Formula, System, Functional, Remark, Result
an O vacancy near the interface of HfO2 on Ga-terminated GaAs(001), "4.4 Å into the amorphous HfO2 from interface 2, the lower cation-terminated (001) face of GaAs against HfO2, at a site bonded to 3 Hf", HISS, one site in one model; a lower structure may be missing; the same calculation in HSE06 missed its lab check, effective correlation energy U_eff at charge state +1 0.18 eV
Cu on Si's site near the interface of pseudomorphic Si0.75Ge0.25 on Si(001), "2.0 Å into the Si0.75Ge0.25 from interface 1, at a site bonded to 4 Si", TASK, one site in one model, effective correlation energy U_eff at charge state 0 0.25 eV; effective correlation energy U_eff at charge state -1 0.55 eV; effective correlation energy U_eff at charge state -2 0.34 eV
substitutional N on an O site near the amorphous SiO2/amorphous InGaZnO4 interface, "site in the amorphous InGaZnO4 film, 6.5 Å off interface 1, bonds to 1 gallium, 1 indium and 1 zinc", HISS, one site in one model; includes a wider rearrangement of the stack; not converged with the cell's size; an unsure charge correction; the same calculation in HSE06 missed its lab check, effective correlation energy U_eff at charge state +3 -0.58 eV
interstitial O near the interface of orthorhombic Hf0.5Zr0.5O2(100) on amorphous SiO2, "0.4 Å into the orthorhombic Hf0.5Zr0.5O2 from interface 2, bonded to 1 Hf + 1 Si + 1 Zr at charge +2, bonded to 1 Hf + 1 Si + 1 Zr at charge -2", HISS, one site in one model; its rebonding leaves an atom further out short of a bond; the defect moves or rebonds away from this site; its depth differs with its charge; the same calculation in HSE06 missed its lab check, effective correlation energy U_eff at charge state +1 0.30 eV
interstitial O near the a-HfO2/a-In2O3 interface, "1.1 Å into the amorphous In2O3 from interface 2, bonded to 2 In + 1 O at charge +2, bonded to 1 Hf + 3 In at charge -2", hybrid DFT (HSE06), one site in one model; includes a wider rearrangement of the stack; the defect moves or rebonds away from this site; not converged with the cell's size; this method missed its lab check, effective correlation energy U_eff at charge state -1 -1.01 eV
interstitial O near the a-HfO2/a-InGa3Zn2O8 interface, "5.9 Å into the amorphous InGa3Zn2O8 from interface 1, bonded to 1 Ga + 1 O + 1 Zn at charge 0, bonded to 3 Ga at charge -2", HISS, one site in one model; includes a wider rearrangement of the stack; the defect moves or rebonds away from this site; not converged with the cell's size; its depth differs with its charge; the same calculation in HSE06 missed its lab check, effective correlation energy U_eff at charge state -1 -1.41 eV
N_O in amorphous Ga-Zn oxide (Ga:Zn = 1:1), "mean across 3 sites, local environment of the replaced O: 1 × Ga + 3 × Zn", hybrid DFT (HSE06), "a learned potential made the glass; not checked against measurements, and a related check on crystals missed; a single hole may be bound too weakly", defect correlation energy U_eff -0.12 eV
P on Si's site near the interface of SiO2 on Si3N4, "0.9 Å into the amorphous SiO2 from interface 2, at a site bonded to 1 N + 3 O", TASK, one site in one model; the same calculation in HSE06 missed its lab check, effective correlation energy U_eff at charge state 0 -0.21 eV
interstitial O near the a-HfO2/a-SiO2 interface, "3.4 Å inside a-HfO2 from interface 2, coordinated by 2 O (q = +2) or 4 Hf (q = -2)", hybrid DFT (HSE06), one site in one model; includes a wider rearrangement of the stack; the defect moves or rebonds away from this site; this method missed its lab check, effective correlation energy U_eff at charge state -1 -1.08 eV
C vacancy (V_C) near the SiO2/4H-SiC(1-100) interface, "4H-SiC, 0.2 Å in from interface 1, bonding 1 O + 3 Si", DFT (r2SCAN), one site in one model; the defect moves or rebonds away from this site; its rebonding leaves an atom further out short of a bond; not converged with the cell's size; the same calculation in HSE06 missed its lab check, effective correlation energy U_eff at charge state -1 -0.02 eV
interstitial O near the a-HfO2/a-Al2O3 interface, "in amorphous Al2O3, 1.9 Å from interface 1, coordinated by 1 Al and 2 Hf in charge state +2 and by 2 Al and 1 Hf in charge state -2", TASK, one site in one model; the defect moves or rebonds away from this site; not converged with the cell's size; its depth differs with its charge; the same calculation in HSE06 missed its lab check, effective correlation energy U_eff at charge state -1 -0.92 eV
Si-site vacancy close to the SiO2/Si0.75Ge0.25(001) interface with relaxed Si0.75Ge0.25, "depth in Si0.75Ge0.25 = 7.9 Å relative to interface 1, first-shell neighbours 1×Ge, 3×Si", hybrid DFT (HSE06), one site in one model; this method missed its lab check, effective correlation energy U_eff at charge state +1 0.26 eV
O vacancy in the vicinity of the a-HfO2/a-La2O3 interface, "z = 5.4 Å into a-HfO2 (z = 0 at interface 1), bonding neighbors: 3 Hf", DFT (r2SCAN), one site in one model; not converged with the cell's size; a lower structure may be missing; the same calculation in HSE06 missed its lab check, effective correlation energy U_eff at charge state +1 -0.50 eV
interstitial H near the interface of Al2O3 on In-terminated InAs(001), "7.1 Å into the InAs from interface 1, the upper cation-terminated (001) face of InAs against Al2O3, bonded to 1 As at charge +1, bonded to 1 In at charge -1", TASK, one site in one model; its depth differs with its charge; the same calculation in HSE06 missed its lab check, effective correlation energy U_eff at charge state 0 -1.06 eV
In on the As site near the interface of HfO2 on In-terminated InAs(001), "at 8.2 Å into InAs off interface 1, the cation-terminated InAs (001) upper face bordering HfO2, with bonds to 4 In", TASK, one site in one model; includes a wider rearrangement of the stack; not converged with the cell's size; the same calculation in HSE06 missed its lab check, effective correlation energy U_eff at charge state +2 0.39 eV
O vacancy near the interface of Al2O3/SiO2 on the (001) surface of Si, "interface 4 (bottom Si(001) face against a-SiO2), d = 2.6 Å into the SiO2, site bonded to 2 Si atoms", TASK, one site in one model; the defect moves or rebonds away from this site; the same calculation in HSE06 missed its lab check, effective correlation energy U_eff at charge state +1 -1.05 eV